DFT results

When the band of the Ge-H stretch of GeH bonded to three Si (one mode per cell) at the reacting site after the step PH3(g) → PH2* + H* (at the two atoms of one dimer (bare Si and bare Ge)) on clean Si(001)-2×1 (2.4 nm² cell) is calculated with rev-vdW-DF2 (remark: the product may have lower forms), the harmonic frequency ω is 1985 cm⁻¹. When 1,3-dimethylimidazol-2-ylidene adsorbed on amorphous SiO2 with 2.1 OSiMe3 and 2.1 OH per nm² (coverage 0.69 per nm², intact) is calculated with r2SCAN+rVV10 (remark: distant slab atoms move, so it may depend on the cell's size; one small patch, and a learned potential made the glass; the surface is metastable, as it has a lower form; at best metastable, as a reacted form is lower in r2SCAN+rVV10; a bond of the surface opens), the adsorbate net charge from Bader analysis is 0.12 e and the vacuum level shift upon adsorption is -0.92 eV. We ran PBEsol on the O adatom on the (111) surface of Cu in Fm-3m (step adsorption of O on unreconstructed Cu(557), A steps ({100} microfacets), 12.4 Å wide terraces, 1 O per 7.6 Å of step, binding to 2 Cu in the edge row and 2 at the bottom of the step) (remark: not checked against measurements) and found that its E − E(most stable terrace site) is -0.17 eV. When an O atom (in C5H9O2; bonded to C, and to Hf of the surface; one of 2 alike) of reacted tBuCOOH (split into C5H9O2 (on Hf) and H (on O)) on a-HfO2 functionalized with OH at 6.7 groups/nm² (0.84 nm⁻² coverage) is calculated with HSE06 ΔSCF on r2SCAN+rVV10 geometries (remark: its lab check passed, but had no case like this; one small patch, and a learned potential made the glass; other products may be lower), the O 1s core-level binding energy (CLBE, from the surface's pre-adsorption vacuum level, aligned to one measured peak) is 536.21 eV and the O 1s binding energy shift relative to the substrate peak is 1.86 eV. We ran CCSD(T) with measured sublimation enthalpies and rev-vdW-DF2's formation energy of the solid on the reaction MoO2Cl2(g) + 5 SiH2I2(g) → MoSi2(s) + SiCl2(g) + 2 SiO(g) + 5 H2(g) + 10 I(g) and found that its reaction enthalpy ΔH at T = 298 K is 17.40 eV. We ran HSE06 on r2SCAN geometries on a Ga atom (bonded to 4 O; to 5 O without the defect; 2.80 Å from the defect) at interstitial H (charge +1; as a hydroxyl; nearest metals Ga at 2.4 Å, In at 2.5 Å, Ga at 2.6 Å, In at 2.7 Å and Ga at 2.8 Å) in amorphous In-Ga oxide (In:Ga = 1:2) (remark: such values missed their lab check; a learned potential made the glass; the sign means little, as η is near 1) and found that its nuclear quadrupole coupling constant C_Q of ⁷¹Ga is -20.8 MHz. When a surface Y atom (bonded to 5 O and F; 1.2 Å below the surface's top heavy atom; one of 7 alike) of fluorinated (111) surface of cubic bixbyite Y2O3 with 3.1 bridging F atoms per nm² is calculated with r2SCAN ΔSCF on r2SCAN+rVV10 geometries (remark: its lab check passed, but had no case like this; less sure for a transition metal in a compound), the Y 3d5/2 binding energy shift relative to the substrate peak is 0.46 eV, the initial-state contribution to the Y 3d5/2 core-level shift relative to the substrate peak is 0.36 eV and the core-hole screening contribution to the Y 3d5/2 BE shift relative to the substrate signal is 0.10 eV. When an O atom (bonded to 1 In and 2 Ga at 1.84 to 2.26 Å) in reduced-density amorphous InGaZnO4 (ρ = 5.53 g cm⁻³) (melt-quench model no. 1, without defects) is calculated with r2SCAN with semicore states (remark: such values missed their lab check; a learned potential made the glass), the electric quadrupole coupling constant C_Q of the O-17 nucleus is 4.99 MHz. We ran r2SCAN+rVV10 on rescaled rev-vdW-DF2 geometries on a single Cl-for-Al substitution 4.2 Å under the mixed Al–Ni termination of NiAl(110) (remark: the same calculation in rev-vdW-DF2 missed its lab check on pure metals) and found that its substitutional formation energy E_f (μ_Cl from gaseous HCl minus 1/2 H2, μ_Al from bulk solid Al) is 4.91 eV. We ran PBEsol + Landauer transport on Co substituting for Al at the Σ3 (112)[1-10] symmetric tilt grain boundary in CsCl-type RuAl (2.29 solute atoms per nm²) (remark: the same calculation in r2SCAN missed its lab check on pure metals' clean boundaries; what a magnetic solute adds depends strongly on the functional; the functionals differ on the solute's moment; may not be converged) and found that its RA_doped − RA_clean is 0.433 fΩ m², its area-specific resistance is 1.05 fΩ m², its mean reflection coefficient for electrons is 59.1 % and its specific Landauer conductance (per unit area) is 0.5598 ×10¹⁵ S/m². We ran LAK on r2SCAN geometries on a Zn atom (neighbours O at 1.89, 1.93, 1.94 and 2.02 Å; nearest metal Ga at 2.95 Å; 3.18 Å from the defect) at an O vacancy (charge +1; the missing O was bonded to 2 Ga and 1 Zn; nearest metals Ga at 1.4 Å, Ga at 1.7 Å, Zn at 2.6 Å, Zn at 3.1 Å and Zn at 3.2 Å) in a-GaZnO (Ga:Zn = 1:5) (remark: a learned potential made the glass; the structure isn't a minimum in HSE06; this form is never the stable one in HSE06) and found that its local s spin magnetization inside the PAW sphere is -0.001 electrons, its p spin population ρ_p inside the atom's PAW sphere is -0.002 electrons and its spin-up minus spin-down d occupation in the atom's PAW sphere is 0.000 electrons. When oxygen replacing nitrogen at the prismatic stacking fault on the (11-20) plane in AlN in P63mc (R = 1/2[1-101], q = +1) is calculated with HSE06 on r2SCAN geometries (remark: not checked against measurements), the ΔE_seg (site adjacent to the fault plane, nearest position, negative = segregation favored) is -0.270 eV. We ran r2SCAN on a Ga atom (bonded to 4 O at 1.86 to 1.90 Å) in amorphous oxide with a metal composition of In:Ga:Zn = 3:1:2 (melt-quench model no. 5, without defects) (remark: such values missed their lab check; a learned potential made the glass) and found that its nuclear quadrupole coupling constant C_Q of ⁷¹Ga is 20.8 MHz and its η_Q is 0.31. When As on Ga's site in wurtzite GaN in P63mc (charge +1, spin 1/2, about C3v symmetry, nucleus: As with 4 N at 1.91 to 2.16 Å, part of the defect, 2.16 Å from the atom with the most spin) is calculated with PBEsol on HSE06 geometries (remark: this charge is never the stable one), the quadrupole coupling constant e²qQ/h of ⁷⁵As is -15.7 MHz and the atomic spin population (Voronoi partitioning) is 0.186 electrons. When a C atom (bonded to 3 H and C; C-C 1.53 Å) of intact adsorbed SiMe3(NEt2) on Ru(0001), with a quarter layer of O in hcp hollows (2×2) (coverage 0.99 per nm²) is calculated with r2SCAN ΔSCF on r2SCAN+rVV10 geometries (remark: its lab check passed, but had no case like this), the C 1s core-level binding energy (CLBE, Fermi-level reference, aligned to one measured peak) is 284.22 eV. We ran RPBE//rev-vdW-DF2 on the reaction CH4* → CH3* + H* on Hf/N-terminated HfN(100) (remark: not checked against measurements; the program warned about an electronic state) and found that its surface reaction energy ΔE, each adsorbate in its own cell is -0.30 eV. When the oxidation in water of the germanium–hydrogen bond of GeH(GeH3)F-H, a cluster representing germanium, by H2O2 (3 additional explicit water molecules, 1 M etchant, stepwise oxidation) is calculated with ωB97M-V/SMD//B3LYP-D4 (remark: this method missed its lab check; the change with temperature is unreliable; probably too high, as this functional overestimates saddles with a long O-O bond; ωB97M-V's barriers for Ge and SiGe are far above those from measured etch rates), the activation free energy at 80 °C (largest rise from the reactants or any earlier minimum) is 154.1 kJ/mol and the log10 of the per-bond transition state theory rate in s⁻¹ at 80 °C in 1 M etchant is -9.9. We ran harmonic transition-state theory on optB88-vdW//rev-vdW-DF2 on bond scission in SiH3CH3* yielding SiH2CH3* + H* on Si-terminated TiSi(210) (axes chosen so that b < c < a) (remark: the same calculation in rev-vdW-DF2 missed its lab check on barriers) and found that its log10 of the forward rate constant in s⁻¹ at 200 °C is 10.9, its log10 of the forward rate constant in s⁻¹ at 300 °C is 11.3, its log10 of the forward rate constant in s⁻¹ at 400 °C is 11.6, its log10 k_b (s⁻¹ per site, unit coverages) at 300 °C is 10.3 and its log10 of the reactive sticking probability at 300 °C is 0.0. We ran ωB97M-V/SMD//B3LYP-D4 on the second transition state in the aqueous oxidation of the Ge-Si bond of Ge(GeH3)2(OH)-SiH3 (a cluster model of SiGe) by peracetic acid (3 further explicit waters, etchant at 1 mol/L, multistep oxidation; at this point: Ge-O forms, Ge-Si breaks and O-O breaks) and found that its Wiberg bond index (WBI) for the Ge-Si bond to the departing group is 0.71, its IAO atomic charge at the Ge centre is 0.28 e, its IAO partial charge of the leaving silicon atom is 0.69 e and its Wiberg index of the developing Ge···O bond is 0.14. We ran r2SCAN+rVV10 on the etch step (*N)SiF3 + H(g) → *NH + SiF3(g) (H• breaking the last Si-N back bond, from the N side; once the site has reacted with 2 HF) on a-Si3N4 (4.3 F nm⁻², 4.3 NH nm⁻²) (at a site with one Si that starts bonded to F at 1.57, F at 1.58, F at 1.58 and N at 1.67 Å, whose 1.67 Å bond breaks, 1.16 nm² cell) (remark: not checked against measurements; its edge-sharing tetrahedra may be unusually reactive; one patch of a glass that a learned potential made; one site of one small amorphous model; the surface is metastable, as it has a lower form) and found that its ΔE_rxn with reactants and products at infinite separation is 0.56 eV, its relative energy of the adsorbed product state (separated reactants = 0) is -0.24 eV and its energy required to desorb the volatile reaction product is 0.81 eV. We ran optB88-vdW on rev-vdW-DF2 geometries on an ordered monolayer of the alcohol C4H10O (R-OH → RO* + H*, R = butyl, H* on a surface anion) on bare (111) surface of Cu2O (3.23 molecules per square nanometre, with 1 in the computational cell) (remark: not checked against measurements; a non-stoichiometric surface may be more stable; protons moved, so the layer isn't quite the equation's product; includes a rearrangement of the surface) and found that its average reaction energy per adsorbate (uncoated surface and gas as reference, negative = favourable) is -1.66 eV. We ran r2SCAN on P42/nmc HfO2 containing 12.5 cation% Y, 6.25 cation% Ge and compensating vacancies on 3.12% of O sites (zero stress, one Hf26Y4Ge2O62 special quasirandom structure (SQS)) (remark: the same calculation in r2SCAN+rVV10 missed its lab check; the tetragonal cell is distorted, and is tetragonal only on average) and found that its energy difference from the polar Pca2_1 phase, E − E(Pca2_1) is -29.0 meV per formula unit. We ran rev-vdW-DF2 on AlEt3 adsorbed on bare Ni(111) (coverage 1.20 per nm², reacted: split into AlC4H10 (on Ni) and C2H5 (on Ni), 1 Al-C bond opened) (remark: the same calculation in r2SCAN+rVV10 missed its lab check; counts from the monomer, though the vapour can be largely dimers; other products may be lower) and found that its reactive chemisorption energy, gas-phase reference (negative = exothermic) is -2.13 eV. We ran r2SCAN-D4/SMD//B3LYP-D4 on the process HF + GeH(OH)2(GeH3) → H2 + GeF(OH)2(GeH3) in the aqueous phase (1 M in pure H2O, no dissociation, no explicit solvent waters) (remark: checked against only a few measurements; the continuum hydrates HF too weakly) and found that its reaction Gibbs energy Δ_rG at 25 °C is -64.4 kJ/mol. When SiH3CH3 adsorbed on the W (110) facet is calculated with optB88-vdW//rev-vdW-DF2 (remark: the same calculation in rev-vdW-DF2 missed its lab check), the adsorption energy (negative values indicate binding) is -2.62 eV and the E_f [CH4(g)/SiH4(g)/H2(g) reference] is -2.37 eV. When an F atom (in F3W; bonded to W, and to Mo of the surface; one of 2 alike) of the adsorbed product of the step WF4* → WF3* + F* (earlier: WF6 dissociates at its bond to F, then the fragment gives F to the face) on adsorbate-free Mo(110) (0.89 nm⁻² coverage) is calculated with r2SCAN ΔSCF on r2SCAN+rVV10 geometries (remark: not checked against measurements; the product may have lower forms), the ΔBE(F 1s) vs. F bonded to W in WF6(g) (adsorbate-free surface work function Φ added) is -4.28 eV, the F 1s initial-state shift vs. W-bound F in WF6(g), adsorbate-free surface work function added is -1.29 eV and the final-state component ΔE_final of the F 1s shift from F bonded to W in WF6 gas, after addition of the work function of the surface without adsorbate is -2.99 eV. When TiO2 (anatase, 8 f.u.) with 1 of the Ti sites occupied by Ba and 1 of the O sites vacant (most stable configuration found, cell and ions fully relaxed, P1 symmetry, ideal anatase axes (a ≤ b), single-domain response at fixed strain, T = 0 K) is calculated with PBEsol (remark: the same calculation in r2SCAN+rVV10 missed its lab check; the anatase cell is probably only metastable; the anatase cell is partly reconstructed; a very soft mode makes the permittivity uncertain along one axis; functionals disagree over twofold along one direction; functionals give different space groups; the cell is polar, so this may be a frozen ferroelectric's response), the mean zero-frequency dielectric permittivity ε(0) is 127, the static dielectric constant along a is 321, the static relative permittivity along the b axis is 36.4 and the c-axis static dielectric constant is 22.9. We ran PBE0-D3(BJ)//ωB97X-D3(BJ) on an intermediate species in the vapor-phase ligand exchange of HfF4 with TiCl4 producing HfClF3 and TiCl3F (singlet state, old and new bonds both present) (remark: not checked against measurements) and found that its enthalpy at 298 K with respect to the infinitely separated reactants is -38.7 kJ/mol. We ran rev-vdW-DF2 on Ti(N(CH3)2)2Cl2 adsorbed on Al-terminated γ-TiAl(110) (remark: this method missed its lab check) and found that its adsorption energy (negative values indicate binding) is -2.32 eV and its formation energy relative to Ti(s), CH4(g), NH3(g), HCl(g) and H2(g) is -2.28 eV. When the reaction Si2H6(g) → Si2H5* + H* (dissociative adsorption; Si2H5 goes to the Ge atom and H to the Si atom) at two bonded surface atoms (bare Si and bare Ge) on otherwise H-covered Si(110) (1.25 nm² cell) is calculated with HSE06-D3(BJ)//r2SCAN+rVV10 with a ωB97M-V cluster correction (remark: r2SCAN+rVV10 missed its lab check on barriers), the activation energy with respect to the adsorbed reactant is 0.49 eV, the energy of the transition state above the separated reactants is -0.05 eV, the reverse barrier is 2.18 eV and the energetic span of the reaction path (largest rise from any state to a later one) is 0.49 eV. When HCl decomposition (HCl* → Cl* + H*) over N-modified Rh(111) with 6.0 N adatoms per nm² (slab cell with a surface area of 1.01 nm²) is calculated with RPBE//rev-vdW-DF2 (remark: the layer rearranges into a lower form than its reference; the layer has a lower arrangement that the search missed), the activation energy of the reverse reaction from the separately adsorbed products is 0.52 eV. We ran r2SCAN + a Boltzmann size-effect model on Al4Ca in I4/mmm (monocrystalline with (001) top facet, current flow along [100], zero surface specularity) (remark: not checked against measurements; its bulk resistivity comes from a calculation that missed its lab check) and found that its resistivity of a 5 nm wide square wire at 295 K is 43.7 micro-ohm cm, its resistivity of a 10 nm wide square wire at 295 K is 30.6 micro-ohm cm and its resistivity of a 20 nm wide square wire at 295 K is 24.0 micro-ohm cm.